With DD-PBE0, we obtain for oxygen vacancy (V_O) in low-density amorphous InGaZnO₄ (ρ = 5.24 g/cm³) (N = 168 atoms, sample 8) (remark: a learned potential made the glass; not checked against measurements) a long-range migration barrier from the deepest site (charge +2) of 1.72 eV. Calculations on the gas-phase dissociation Ni(EtCp)F⁺ → NiF⁺ + EtCp with ωB97M-V//ωB97X-D3(BJ) (remark: not checked against measurements; spin-contaminated) yield a dissociation energy at 0 K of 4.51 eV. With transition-state theory on optB88-vdW//r2SCAN+rVV10, we obtain for the reaction Si-H* + SiH3Me → Si-SiH2Me* + H2 (SiH3Me = methylsilane) on (110) face of silicon in which every outermost atom carries one hydrogen atom (1.25 nm² periodic slab, gas held at 10 Pa) (remark: r2SCAN+rVV10 missed its lab check on sticking probabilities; a lower path may exist) a Arrhenius activation energy of the reaction from the adsorbed state (250 °C) of 2.45 eV, a log10 of the rate constant of the reaction from the adsorbed state in s⁻¹ (250 °C) of -11.8, a log10 of the reverse rate constant in s⁻¹ (250 °C) of -13.1 and a log10 of the reaction probability per collision (250 °C) of -24.5. Calculations on the band of the torsion of SH bonded to Zn (mixed with the torsion of SH2 bonded to Zn; the lower in wavenumber of 2 such; one mode per cell) on H₂S/zb-ZnS(110) (one molecule per top-layer Zn, 1/3 dissociated into SH and H) (1.2 nm² surface cell) with r2SCAN+rVV10 yield a share of the named motion in the band of 69 %. Calculations on interstitial H next to interstitial H in monoclinic HfO2 (space group P21/c) (charge +1, spin 1/2, about C1 symmetry, nucleus: Hf with 7 O at 2.05 to 2.26 Å, 5.64 Å from the atom with the most spin) with r2SCAN on HSE06 geometries (remark: this charge is never the stable one) yield a net spin on the atom (in its Voronoi cell) of 0.011 electrons. Calculations on the reaction [C2H3O2]* + WCl5 → Cl* + [C2H3O2]WCl4* at a full inhibitor layer of acetic acid (bound by AcOH → C2H3O2* + ½ H2; 7.4 per nm²), less one molecule per cell, on W (110), bare (1.48 nm² periodic slab, gas held at 10 Pa) with transition-state theory on rev-vdW-DF2//r2SCAN+rVV10 (remark: not checked against measurements; a structure isn't fully relaxed; an upper limit; each molecule is taken to wait as the bound ion; from a constrained structure, not a true saddle; the adsorbed precursor is ionized, so this holds only at about one per cell; the true top may be higher; with estimated vibrations) yield a Arrhenius activation energy of the reaction from the adsorbed state (400 °C) of 2.35 eV and a log10 of the rate constant of the reaction from the adsorbed state in s⁻¹ (400 °C) of -5.0. With RPBE//rev-vdW-DF2, we obtain for the reaction Al(C2H5)2(Cp)* → Al(C2H5)(Cp)* + C2H5* on Al-terminated θ-CuAl2(001) (remark: this method puts whole depositions too far uphill; a bond is so stretched that an adsorbate may be little more than its pieces) a reaction energy (each species adsorbed separately) of -0.75 eV. Calculations on MoBr₃* dissociation to MoBr₂* + Br* at the (111) surface of molybdenum with r2SCAN+rVV10//rev-vdW-DF2 (remark: the same calculation in rev-vdW-DF2 missed its lab check; the saddle is mainly another motion than the bond's breaking) yield an activation barrier from the adsorbed reactant of 0.13 eV. Calculations on the gas-phase reaction Ti(C5Me5)(OMe)3 + H2O → Ti(OH)(OMe)3 + C5Me5H with transition-state theory on ωB97M-V//PBE0-D3(BJ) (remark: not checked against measurements; the barrier from the reactants' complex may be much higher) yield a log10 of the rate per molecule in s⁻¹ under 100 Pa of the co-reactant (200 °C) of -10.9, a log10 of the rate per molecule in s⁻¹ under 100 Pa of the co-reactant (300 °C) of -8.6 and a log10 of the rate per molecule in s⁻¹ under 100 Pa of the co-reactant (400 °C) of -7.0. With r2SCAN-D4//ωB97X-D3(BJ), we obtain for the gas-phase dissociative electron attachment e⁻ + Al(OiPr) → Al⁻ + OiPr (remark: not checked against measurements) a thermochemical threshold energy at 0 K of 4.29 eV. Calculations on Ru_6/hydroxylated α-Al₂O₃(0001) with 15.3 μ-OH per nm² (minimum-energy configuration found, non-reacted with the surface) with r2SCAN+rVV10 (remark: this method missed its lab check) yield an energy per atom relative to the bulk metal of 2.96 eV, a binding energy per atom against free atoms (positive if bound) of 3.71 eV, an energy to split into adsorbed clusters of 4 and 2 atoms of 5.13 eV and an energy to split into adsorbed clusters of 3 and 3 atoms of 5.28 eV. With DFT (PBEsol), we obtain for t-phase HfO₂ (P42/nmc) with 12.5% Y (cation-site basis) and 3.12% compensating O vacancies (O-site basis) (in-plane cell vectors of the polar phase's (111) plane scaled by +2% biaxial strain, own orientation of lowest energy, one special quasi-random Hf₂₈Y₄O₆₂ cell) (remark: not checked against measurements; the tetragonal cell is distorted, and is tetragonal only on average) a mean optical permittivity of 4.99. Calculations on interstitial nickel in Ge-I (neutral, defect concentration 1 × 10²⁰ cm⁻³) with PBEsol (partly with r2SCAN force constants) + T-matrix and Boltzmann transport (remark: the same calculation in r2SCAN missed its lab check; the host's gap nearly or wholly closes in this functional; rough, as an atom is too loosely held to be harmonic; sensitive to a small gap between the defect's levels) yield a lattice thermal conductivity at 200 K of 51.2 W/(m K), a lattice thermal conductivity at 400 K of 26.8 W/(m K) and a lattice thermal conductivity at 600 K of 18.0 W/(m K). Calculations on Ru₂P (space group Pnma, orthorhombic) (r2SCAN-relaxed structure, b < a < c) with HSE06 + Boltzmann transport with a constant mean free path (remark: not checked against measurements) yield a transverse orbital magnetoresistance Δρ/ρ (averaged over three axes, with field times mean free path at 100 T nm) of 2.6 %, a transverse orbital magnetoresistance Δρ/ρ (averaged over three axes, with field times mean free path at 1000 T nm) of 75 %, a longitudinal orbital magnetoresistance Δρ/ρ (averaged over three axes, with field times mean free path at 100 T nm) of 1.2 % and a longitudinal orbital magnetoresistance Δρ/ρ (averaged over three axes, with field times mean free path at 1000 T nm) of 18 %. With CCSD(T)//ωB97X-D3(BJ), we obtain for the gas-phase dissociative electron attachment e⁻ + BCl2(OMe) → BCl(OMe) + Cl⁻ (remark: not checked against measurements) a thermochemical threshold energy at 0 K of 1.61 eV. Calculations on the aqueous-phase reaction Si(GeH₃)₂(OH)-SiH₃ + HF₂⁻ (Si–Si cleavage, SiGe cluster model) (extra explicit waters: 3, etchant: 1 M, mechanism: associative) with PBE0-D3(BJ)/SMD//B3LYP-D4 (remark: this method missed its lab check) yield a Gibbs energy barrier at 25 °C (largest rise from the reactants or any minimum reached first) of 80.6 kJ/mol and a log10 of the Eyring rate per bond in s⁻¹ (25 °C, 1 mol/L of etchant) of -1.3. Calculations on a free-standing (01-11) film of 4 cation layers cut from hexagonal (P-3m1) La2O3 (bare slab, Miller indices for a 3.9 × 3.9 × 6.1 Å cell) with r2SCAN+rVV10 (remark: not checked against measurements) yield a mean bond length in cation layer 1 (counted from the surface, mean of both faces) of 2.409 Å and a mean bond length in cation layer 2 (counted from the surface, mean of both faces) of 2.443 Å. Calculations on an adlayer of NO on Si-terminated ZrSi2(021) (axes c < a < b) (0.92 nm² cell) with harmonic free energies on rev-vdW-DF2 (remark: not checked against measurements; rough, and ignores reactions; a lower bound, as no denser layer was counted) yield an equilibrium coverage (200 °C, under 10 Pa of NO) of 10.9 per nm², an equilibrium coverage (300 °C, under 10 Pa of NO) of 9.8 per nm² and an equilibrium coverage (400 °C, under 10 Pa of NO) of 8.7 per nm². Calculations on CH₃CH₂CH₂CH₂ adsorbed on the Co(0001) surface with rev-vdW-DF2 yield a net Bader charge on the adsorbate of -0.32 e, a work function change on adsorption (one adsorbate per 0.85 nm²) of -0.95 eV and a highest harmonic wavenumber of the adsorbate of 3012 cm-1. Calculations on a cobalt substitutional on silicon in 4H-SiC (Si_h site, net magnetic moment 4 μB when the charge is -1 and 3 μB when it is -2) with HISS (remark: the spin is unsure; such values missed their lab check) yield a relaxation energy (charge -1, from the geometry of charge -2) of 0.30 eV, a Huang Rhys factor (charge -1, from the geometry of charge -2) of 3.3, an effective phonon energy (charge -1, along the -1/-2 configuration coordinate) of 82 meV, a relaxation energy (charge -2, from the geometry of charge -1) of 0.30 eV, a Huang Rhys factor (charge -2, from the geometry of charge -1) of 3.3 and an effective phonon energy (charge -2, along the -1/-2 configuration coordinate) of 82 meV. Calculations on the gas-phase dissociative electron attachment e⁻ + GaCl2(NHtBu) → GaCl2 + NHtBu⁻ with B2GP-PLYP-D3(BJ)//ωB97X-D3(BJ) (remark: not checked against measurements) yield a thermochemical threshold energy at 0 K of 2.81 eV. With DFT (r2SCAN), we obtain for an O atom (bonded to 1 In, 1 Ga and 2 Zn; 3.36 Å from the defect) at an O vacancy (charge +2; the missing O was bonded to 3 In and 1 Zn; nearest metals In at 2.4 Å, In at 2.4 Å, In at 2.5 Å, Zn at 2.5 Å and Zn at 3.2 Å) in amorphous multicomponent oxide with In, Ga and Zn cations in a mole ratio of 4:1:1 (remark: such values missed their lab check; a learned potential made the glass) a quadrupole coupling C_Q of ¹⁷O of 2.12 MHz and a field-gradient asymmetry η of 0.47. Calculations on an O atom (in C4H10O2Si; bonded to C and Si; one of 2 alike) of the adsorbed product of the step O-H* + O-Si(OEt)3* → (O)2Si(OEt)2* + EtOH (earlier: Si(OEt)4 binds at O-H and loses OEt as EtOH) on amorphous SiO₂ with a surface OH density of 4.1 nm⁻² (θ = 0.69 nm⁻²) with HSE06 ΔSCF on r2SCAN+rVV10 geometries (remark: its lab check passed, but had no case like this; one small patch, and a learned potential made the glass; the surface is metastable, as it has a lower form; the product may have lower forms) yield a core-level O 1s binding energy (from the vacuum level of the adsorbate-free surface, calibrated to one measured line) of 538.09 eV and a core-level O 1s binding-energy shift (relative to the substrate's own line) of -0.08 eV. Calculations on the coincidence interface of tetragonal WSi2(110) with Ta-terminated WC-type TaN(0001) (4:9 supercell match, relative rotation 0.2°, with the strain (3.1% and 2.3%) applied to TaN) with r2SCAN+rVV10 (remark: not checked against measurements; an idealized interface) yield a work of cleaving inside the WSi2, leaving its interfacial layer attached of 4.63 J/m².